First-principles data

formula; space group; system; method; result
tetragonal Sn2Mn; I4/mcm, No. 140; (110) slab, slab: large; learned potential, on a structure that it relaxed and DFT didn't; adsorption energy of O by a learned potential, on a structure that it relaxed and DFT didn't -0.266 eV
orthorhombic Pb6O10B3Br; Pbcm, No. 57; (100) slab; learned potential, on a structure that it relaxed and DFT didn't; "adsorption energy of O by a learned potential, on a structure that it relaxed and DFT didn't 3.20 eV; adsorption energy of CO by a learned potential, on a structure that it relaxed and DFT didn't -0.26 eV; adsorption energy of O less that of CO by a learned potential, on a structure that it relaxed and DFT didn't 3.46 eV"